Simulation summary

| Formula | Space group | System | Method | Remark | Result |
|---|---|---|---|---|---|
| GeSi5 | I-4m2, #119 | - | GGA-PBEsol | - | unit-cell parameter a 3.872 Å; lattice parameter c 16.37 Å |
| Ga8TeSe3S4 | - | two-dimensional crystal | vdW-DF | doubtful: it includes the strain energy of another functional's geometry | ΔE_mix vs. isostructural 2D Ga2SeS and 2D Ga2TeS -0.422 meV atom⁻¹ |
| PtPdGe2 | Pmn2_1, #31 | (100) surface plane, thickness t = 5.5 Å | GGA-PBEsol | - | mean density of states in a window of roughly ±0.4 eV centred on E_F 0.483 states/eV per atom |
| AgNiIn | I4mm | - | r²SCAN | - | formation energy 0.1 eV/atom |